Crystal, Method, Shortest C–Mo bond length between adsorbate and surface [Å], Shortest N–Mo bond length between adsorbate and surface [Å], Internal C-H bond length of the adsorbate [Å], Internal C-N bond length of the adsorbate [Å], Internal N-H bond length of the adsorbate [Å]
CH2NH2 adsorbed on Mo(321), rev-vdW-DF2, 2.36, 2.16, 1.10, 1.49, 1.02